Q: What does PBEsol give for the zincblende BeTe (110) surface (film thickness 17.8 Å)?
A: The average distance from each atom to its closest neighbor is 2.406 angstrom, the extent of the slab's atomic coordinates along the surface normal is 16.20 angstrom and the shortest interatomic distance is 2.364 angstrom.

Q: What does PBEsol give for PdCu3 in #166 (with -1% equibiaxial strain applied parallel to (111))?
A: The mean density of states in a window of roughly ±0.4 eV centred on EF is 0.372 states/eV per atom.

Task: estimate the PBE result for the fcc Ru (110) surface (film thickness 5.4 Å).
Answer: specific surface energy 2.80 J m-2

Q: What does PET-OMat-S (machine-learned potential) give for Zn substituting for Co in MnCoTe in F-43m (1 in 8)?
A: The substitution energy E_sub is 1.69 eV.

Task: estimate the PBE result for the YTlGe (010) surface in #63 (film thickness 20.7 Å).
Answer: calculated band gap 0.00 eV

In experiments on Ta (Im-3m), the plasma energy is 6.2 eV.
Task: estimate the PBEsol result for bcc Ta.
Answer: mean density of states in a window of roughly ±0.4 eV centred on EF 1.273 states/eV per atom, unscreened plasma energy averaged over polarisation directions 9.100 eV and ⟨ρλ⟩ (orientational average) 4.131 10⁻¹⁶ Ω m²

Task: estimate the PBE result for a Cd_Ga center in Li2GaAlO4 in #12 (substituted fraction x = 1/4).
Answer: net spin magnetisation per cell 1 μ_B and maximum atom-resolved spin moment 0.116 μ_B

Q: What does LDA give for the (110) surface of LiH in Fm-3m (14.2 Å film)?
A: The ionisation energy is 4.46 eV.

Experimentally, InSbSe3 (α, orthorhombic) has a band gap of 1.1 eV.
Q: What does r²SCAN+D4 give for InSbSe3 in R3m?
A: The calculated band gap is 0.53 eV.

Q: What does PET-OMat-S (machine-learned potential) give for the FeGa3 (001) surface in #136 (film thickness 6.6 Å)?
A: The specific surface energy is 1.48 J m-2.

Q: What does PBE give for an As_Si center in PtPdSi in #216 (substituted fraction x = 1/8)?
A: The substitution energy E_sub is 1.60 eV.

In the lab, bulk AlAs (F-43m) shows a smallest direct gap of 3.01 eV (300 K).
Q: What does HSE06@PBE give for the AlAs (110) surface (film thickness 16.2 Å)?
A: The calculated smallest valence-to-conduction band gap at the same k-point is 2.251 eV.

Q: What does HSE06@PBE give for the GeSe2 (100) surface in #43 (film thickness 9.8 Å)?
A: The EA is 4.10 eV.

Q: What does MACE-MPA-0 (machine-learned potential) give for Zn2SnSiO6 in #148?
A: The atomic volume is 10.7 Å^3/atom.

Q: What does PBE give for a Nb_Ti center in SrPbTi2O6 in #107 (substituted fraction x = 1/6)?
A: The unit-cell parameter a is 5.622 angstrom, the c-axis length is 7.960 angstrom, the mean dopant-site bond length (CN = 5) is 1.996 angstrom and the volume change per atom is -2.128 %.

Task: estimate the PET-OMat-S (machine-learned potential) result for an As_Ga (q = 0) center (site 2 of 2) in InGa2As3 in #156 (24-atom supercell, elemental reference states).
Answer: formation energy E_f 1.61 eV

Q: What does PBEsol give for a Zn_Ni center (4-fold site) in LaNi2As2 in #67 (substituted fraction x = 1/12)?
A: The unit-cell parameter a is 5.970 angstrom, the b is 5.978 angstrom, the c-axis length is 9.397 angstrom, the mean dopant-site bond length (CN = 4) is 2.516 angstrom and the volume change per atom is 1.092 %.

Task: estimate the PBE result for a neutral H interstitial in YIrCoSi2 in I-4m2 (25-atom cell, from the pure elements).
Answer: formation energy E_f 0.26 eV

Q: What does PBE give for a Ti_Ir (q = 0) center in A15 Ti3Ir (32-atom supercell, Ti-rich conditions)?
A: The formation energy E_f is 0.68 eV.

Q: What does PBE0@PBE give for In2AlP2As in #156?
A: The calculated band gap is 2.17 eV.

Q: What does r²SCAN+D3(BJ) give for the NaCl-type KH (001) surface (film thickness 22.4 Å) (remark: doubtful: it includes the strain energy of another functional's geometry)?
A: The specific surface energy is 0.23 J m-2.

Q: What does PBE+D3 give for the Al4P3As (11-20) surface in #160 (film thickness 7.9 Å)?
A: The calculated smallest valence-to-conduction band gap at the same k-point is 1.550 eV.

Task: estimate the PBE+D3(BJ) result for a 2D sheet of In4Se3S in #12 (1 monolayer).
Answer: cleavage energy 0.30 J m-2

Q: What does rSCAN give for Ti2Nb3N5 in P-6m2?
A: The mean density of states in a window of roughly ±0.4 eV centred on EF is 0.431 states/eV per atom.